DFT results

Task: estimate the DFT-PBE result for rorisite (CaFCl).
Answer: CBM effective mass 0.71 m_0

Q: What does DFT-PBE give for ordered NaPt2Se1.5S1.5 (Cm, No. 8) (remark: doubtful)?
A: The CBM effective mass is 0.37 m_0.

Q: What does DFT-PBEsol give for Sc2TaNbO8 (Cm)?
A: The CBM effective mass is 1.02 m_0.

Q: What does DFT-PBEsol give for ordered Ba0.5Sr0.5Hf0.5Ti0.5O3 (Pmmm, No. 47)?
A: The CBM effective mass is 0.61 m_0.

Task: estimate the DFT (LDA) result for ordered AlP0.5As0.5 (Pmn21, No. 31) (remark: doubtful).
Answer: CBM effective mass 0.32 m_0

Task: estimate the GFN1-xTB (tight binding) result for ZrGeSi4N8 (C2/m, No. 12).
Answer: CBM effective mass 0.35 m_0

Q: What does DFT-PBEsol give for ordered Lu2Mg0.5Hg0.5S4 (F-43m, No. 216)?
A: The CBM effective mass is 0.18 m_0.

Q: What does MS2 give for ScAlSi2O7 (C2, No. 5)?
A: The CBM effective mass is 1.39 m_0.

Task: estimate the DFT-PBE result for InAl3Ga2N6 (Pm, No. 6).
Answer: CBM effective mass 0.21 m_0

Q: What does PBEsol+SOC give for an isolated sheet of germanium selenide?
A: The CBM effective mass is 0.17 m_0.

Task: estimate the mBJ result for ordered Cs0.75K0.25AgO (Imm2, No. 44).
Answer: CBM effective mass 0.53 m_0

Q: What does DFT-PBEsol give for Y2BiSb3O8Br2 (I4mm, No. 107)?
A: The CBM effective mass is 0.24 m_0.